First-principles data

| formula | case | theory | remark | distance between the attacked Al and the leaving O [Å] | separation between the Al under attack and the incoming molecule's O [Å] | distance between the attacking molecule's oxygen and the transferring hydrogen [Å] | distance between the leaving O and the transferred H [Å] |
|---|---|---|---|---|---|---|---|
| a-LaAlO3 | reaction Al-O + H2O → Al-OH + H-O of one molecule with one Al-O bond, at one 1.76 Å bond picked for a low transition state and for a low product, with the attacked Al bonded to 4 O, and the leaving O to 2 Al and 1 La at angles of 95° and 121° to the bond, with the molecule beside it, before it reacts | r2SCAN+rVV10 | a learned potential made the glass; other bonds change too | 1.78 | 2.71 | 1.02 | 1.52 |